At the harmonic transition-state theory on r2SCAN+rVV10//rev-vdW-DF2 level, the splitting of surface-bound CoH(PF3)4 into surface-bound Co(PF3)4 and H on the Co/Si-terminated (100) face of CoSi already carrying 2.6 N(CH3)2 adsorbates per square nanometer (1.56 nm² surface supercell) (remark: the same calculation in rev-vdW-DF2 missed its lab check on clean surfaces' barriers; it may split as it lands; the slab's lower magnetic state isn't used; may be too fast, as any rise to the separated fragments isn't counted) shows a log10 of the forward rate constant in s⁻¹ at 200 °C of 9.5, a log10 of the forward rate constant in s⁻¹ at 300 °C of 10.1 and a log10 of the forward rate constant in s⁻¹ at 400 °C of 10.6.
According to harmonic transition-state theory on RPBE//rev-vdW-DF2, the reaction Co(CO)4* → Co(CO)3* + CO* on Al/Co-terminated CoAl(110) precovered with 4.4 CO per nm² (0.91 nm² surface supercell) (remark: an adsorbed state may be short-lived; it may split as it lands; no saddle, as the path falls straight to the products; may be too fast, as any rise to the separated fragments isn't counted) has a log10 of the forward rate constant in s⁻¹ at 200 °C of 11.9, a log10 of the forward rate constant in s⁻¹ at 300 °C of 12.1 and a log10 of the forward rate constant in s⁻¹ at 400 °C of 12.3.